[GGA-PBEsol] rhombohedral ordered Si0.4Ge0.6 in R3m, under 1.5 GPa: calculated band gap = 0.39 eV [experimental value: Si0.4Ge0.6 (alloy, amorphous): optical gap 1.41 eV (film, hydrogenated alloy)]
[r2SCAN+D3(BJ)] orthorhombic Al2As3B in Imm2: calculated smallest direct gap = 1.341 eV